Task: estimate the r2SCAN meta-GGA result for the Sb_Ge-H_i complex in Ge-I (expt. lattice, Q = 0) (remark: such values missed their lab check; one k-point can split like atoms by about 0.3 eV).
Answer: initial-state Ge 2p binding-energy shift from the perfect crystal (mean over 3 atoms 6.2 Å from the defect's centre) -0.13 eV